DFT results

According to HSE06-D3//r²SCAN+rVV10, ZnEt2 adsorbed on Si0.5Ge0.5(100), with OH on each dimer's Si and H on its Ge, on alternate sides of the row (coverage 0.82 per nm², intact) (remark: not checked against measurements; one random arrangement of the alloy; at best metastable, as a reacted form is lower in r2SCAN+rVV10) has an adsorption energy (negative if bound) of -0.87 eV. According to ωB97M-V//r²SCAN+rVV10, HBr on α-quartz SiO₂(0001) with 9.7 geminal silanols per nm² (adsorbed as the whole molecule, 0.70 per square nanometre) (remark: the same calculation in r2SCAN+rVV10 missed its lab check) has an adsorption energy (negative if bound) of -0.26 eV. At the r²SCAN+rVV10//rev-vdW-DF2 level, cyclo[CH2CH2CH2CHCH] adsorbed on Al-terminated γ-TiAl(110) (remark: the same calculation in rev-vdW-DF2 missed its lab check; the slab's lower magnetic state isn't used) shows an adsorption energy (negative if bound) of -0.57 eV and a formation energy (against CH4(g) and H2(g)) of 4.85 eV. According to rev-vdW-DF2, HCHO adsorbed on Si-terminated tetragonal MoSi2(112) (remark: this method missed its lab check) has an adsorption energy (negative if bound) of -1.79 eV and a formation energy (against CH4(g), H2O(g) and H2(g)) of 0.54 eV. At the r²SCAN+rVV10 level, atomic F adsorbed on Si(111), with one Cl on each top Si atom (coverage 0.87 per nm²) (remark: not checked against measurements; a bond of the surface opens) shows an adsorption energy (negative if bound) of -2.92 eV and an adsorption energy (against half a free F2 molecule) of -2.05 eV. At the HSE06-D3//r²SCAN+rVV10 level, ZrCl₄ at the H-terminated 4H-SiC(0001) surface, one H atom per topmost Si (adsorbed as the whole molecule, 1.02 per square nanometre) (remark: not checked against measurements) shows an adsorption energy (negative if bound) of -0.54 eV. At the rev-vdW-DF2 level, BuSH adsorbed on TiN(111), with a full layer of O in the places of the next N, and H on one O in three (adsorbed as the whole molecule, 1.08 per square nanometre) (remark: not checked against measurements; an idealized termination) shows an adsorption energy (negative if bound) of -0.79 eV. At the RPA+rSE@PBEsol//r²SCAN+rVV10 level, H2S adsorbed on hydroxylated monoclinic HfO2(-111), with 2.3 terminal OH and 2.3 bridging OH per nm² (coverage 0.76 per nm², intact) (remark: not checked against measurements) shows an adsorption energy (negative if bound) of -0.92 eV.